{"compound": "surface-fluorinated bixbyite Y2O3(111) (3.1 F_br/nm²)", "system": "Cl atom (in ClMoO2; bonded to Mo) of reacted MoO2Cl2 (split into ClMoO2 (on O and Y) and Cl (on Y)), 0.52 nm⁻² coverage", "method": "r2SCAN+rVV10", "remark": "other products may be lower", "bond length Cl-Mo [Å]": 2.25, "height above the adsorbate-free surface's top heavy atom [Å]": 2.8}